Computed values

PBEsol ΔSCF on r²SCAN+rVV10 geometries predicts that an O atom (bonded to O, and to Si of the surface) of intact adsorbed O3 on dried amorphous SiO2, with strained, exposed Si and 1.4 free OH per nm² (coverage 0.69 per nm²) (remark: its lab check passed, but had no case like this; one small patch, and a learned potential made the glass; the surface is metastable, as it has a lower form; less sure, as electrons probably drifted into a level that the hole pulls down) has a core-level O 1s binding energy (from the vacuum level of the adsorbate-free surface, calibrated to one measured line) of 538.54 eV and a core-level O 1s binding-energy shift (relative to the substrate's own line) of 0.37 eV. r2SCAN meta-GGA predicts that a Ga atom (bonded to 4 O; 3.69 Å from the defect) at interstitial H (charge -1; as H on metal; nearest metals Zn at 1.8 Å, In at 2.0 Å, Zn at 2.0 Å, Ga at 3.1 Å and Zn at 3.6 Å) in a-In–Ga–Zn–O with cation ratio In:Ga:Zn = 1:3:2 (remark: such values missed their lab check; a learned potential made the glass; usually not the lowest form at this charge; includes a lasting rearrangement of the glass) has a quadrupole coupling C_Q of ⁷¹Ga of 13.5 MHz and a field-gradient asymmetry η of 0.67.